## Ti₄PdIn₅ in P4/mmm
r2SCAN meta-GGA results
bulk modulus B: 97 GPa

## La2Cu3AgSn4 in P-4m2
r2SCAN meta-GGA results
ε′(633 nm): -1.1
imaginary part of the dielectric function at 633 nm: 20

## La₆CoPtAu₂ in P2₁/c
r2SCAN meta-GGA results
density of states at the Fermi energy: 1.05 per eV per atom

## Ti₃Rh in Immm
r2SCAN meta-GGA results
modulus of rigidity: 69.4 GPa
Young's modulus of elasticity: 181 GPa
negative ratio of transverse to axial strain: 0.30
volumetric mass density: 6.56 g/cm³
bulk modulus: 152 GPa
AU: 0.06

## KTlAgCl4 in Cmcm
r2SCAN+rVV10 results
plasma energy ħω_p: 1.84 eV
Fermi velocity vF (rms): 3.27 ×10⁵ m/s
ρ·λ: 53.0 ×10⁻¹⁶ Ω m²
lowest free-carrier plasma energy: 0.47 eV
Drude plasma energy (maximum over directions): 2.31 eV
product of resistivity and electron mean free path along the most favourable axis: 34.8 ×10⁻¹⁶ Ω m²

## ZrTaSb in I4/mmm
r2SCAN meta-GGA results
unscreened plasma energy of the conduction electrons: 3.36 eV
lowest unscreened intraband plasma energy over electric-field directions: 2.51 eV
lowest plasmon excitation energy: 18.54 eV
solar absorptance at zero transmittance: 46 %
luminous transmittance T_lum for a 10 nm thin film: 22 %
width of the photon-energy range with hyperbolic dispersion: 0.00 eV

## MgPtAu in Cm
r2SCAN meta-GGA results
DOS at EF with SOC: 0.24 per eV per atom

## SrAu₁₁Ga in C2/m
r2SCAN meta-GGA results
bulk modulus B: 114 GPa